We ran r²SCAN+rVV10 on the reaction PH3(g) → PH2* + H* (dissociative adsorption; PH2 goes to the Al adatom and H to the N rest atom) at an adatom and the nearest rest atom (bare Al and bare N) on clean AlN(000-1)-2×2 with Al adatoms (1.00 nm² cell) and found that its ΔZPE_ads before reaction is 0.07 eV and its change in the product's energy relative to the separated reactants on including ZPE is 0.12 eV.
We ran r²SCAN+rVV10 on the etch step (*N)2HfF2 + HF(g) → (*N)HfF3 + *NH (HF breaking the Hf-N back bond; once the site has reacted with 1 HF; Hf in place of the reacting Si atom; the site also has a dative bond to *NH; the site also has a dative bond to *NH2) on (0001) face of beta-Si₃N₄ carrying 6.0 NH₂ and 6.0 NH groups per square nanometer (1.50 nm² cell) and found that its ZPE correction to E_ads (before reaction) is 0.04 eV.
We ran r²SCAN+rVV10 on the reaction GeH4(g) → GeH3* + H* (dissociative adsorption; GeH3 goes to the B atom and H to the Ge atom) at the two atoms of one dimer (bare Ge and bare B) on bare Ge(001)-2×1 surface (2.56 nm² cell) and found that its ΔZPE_ads before reaction is 0.01 eV.
We ran r²SCAN+rVV10 on the ligand transfer F* + Zn(CH3)2 → CH3* + ZnF(CH3), which hands CH3 to a top Zr atom (originally bonded to 6 F) on β-phase ZrF₄(100) (1.54 nm² cell) and found that its zero-point energy correction to the pre-reaction adsorption energy is 0.07 eV and its zero-point vibrational energy correction to the overall reaction energy, separated reactants to separated products is -0.02 eV.
When the reaction O-H* + Si2Cl6 → O-Si(SiCl3)Cl2* + HCl (first ligand exchange; SiCl3 = trichlorosilyl) on hydroxylated MgO(111), with 13.1 bridging OH per nm² (0.91 nm² cell) is calculated with r²SCAN+rVV10 (remark: includes a rearrangement of the surface; that state lies past the path's highest saddle), the ZPE correction to E_ads (before reaction) is 0.04 eV.
We ran r²SCAN+rVV10 on the reaction AsH3(g) → AsH2* + H* (dissociative adsorption; AsH2 goes to the Ga adatom and H to the N rest atom) at an adatom and the nearest rest atom (bare Ga and bare N) on clean GaN(000-1)-2×2 with Ga adatoms (1.05 nm² cell) and found that its ΔZPE_ads before reaction is 0.05 eV and its change in the product's energy relative to the separated reactants on including ZPE is 0.16 eV.
We ran r²SCAN+rVV10 on the reaction SiH3CH3(g) → SiH2CH3* + H* (dissociative adsorption) at two neighbouring atoms of a step's edge (bare C and bare C) on otherwise H-covered 4H-SiC(0001) with bilayer steps (2.62 nm² cell) and found that its ΔZPE_ads before reaction is 0.02 eV and its change in the product's energy relative to the separated reactants on including ZPE is 0.20 eV.
When the reaction AsH3(g) + Cl* → AsH2* + HCl(g) (exchange with a surface group; the molecule's H atom bonds to the surface group's Cl atom, and the rest of the molecule stays on the surface) at a surface In atom on otherwise clean InP(110) (a neighbouring P bears H, 1.47 nm² cell) is calculated with r²SCAN+rVV10, the ΔZPE_ads before reaction is 0.06 eV and the zero-point vibrational energy (ZPVE) correction to the reaction energy between separated reactants and separated products is -0.02 eV.
We ran r²SCAN+rVV10 on the reaction O-AlMe(OiPr)* + N2H4 → O-Al(OiPr)(NHNH2)* + CH4 (co-reactant's ligand exchange; following O-H* + AlMe2(OiPr) → O-AlMe(OiPr)* + CH4; the grafted Al is bonded to one O and one OH of the surface) on α-cristobalite SiO₂(101) slab with 4.9 single Si–OH groups per square nanometer of surface (1.63 nm² cell) (remark: includes a rearrangement of the surface) and found that its ZPE correction to E_ads (before reaction) is 0.10 eV.
When the etch step (*Si)2(*SiH)SiH + H2O2(g) → (*Si)(*SiH)SiH(OH) + *Si(OH) (H2O2 breaking the Si-Si back bond; doped with P; P in place of a subsurface Si, two bonds from the site) on Si(100)-2×1 with the dangling bond of every dimer atom saturated by one H (1.18 nm² cell) is calculated with r²SCAN+rVV10 (remark: a state is metallic, and so sensitive to the k-mesh), the ZPE correction to E_ads (before reaction) is 0.04 eV.
When the etch step F2(g) → 2 F (together on a further Si), with the surface's Ge-Si and Si-F parted, and Ge-F formed (the first reaction of F2 near the Ge-Si back bond of (*Si)GeF3; once the site has reacted with 2 F2) on Si0.5Ge0.5(100)-(2×1), with one F on each dimer atom (near the site: one Si atom starts bonded to Si at 2.35, Si at 2.37, Si at 2.37, Ge at 2.38 Å, 1.22 nm² cell) is calculated with r²SCAN+rVV10 (remark: one random arrangement of the alloy), the zero-point energy correction to the pre-reaction adsorption energy is 0.02 eV and the zero-point correction to ΔE_r, infinitely separated reactants to product is 0.08 eV.
When the reaction H2O(g) + Cl* → OH* + HCl(g) (exchange with a surface group; the molecule's H atom bonds to the surface group's Cl atom, and the rest of the molecule stays on the surface) at a surface In atom on H-terminated InN(0001) apart from the reaction site (H on three top atoms in four, a neighbouring In bears H, 1.30 nm² cell) is calculated with r²SCAN+rVV10, the ΔZPE_ads before reaction is 0.10 eV and the zero-point vibrational energy (ZPVE) correction to the reaction energy between separated reactants and separated products is -0.06 eV.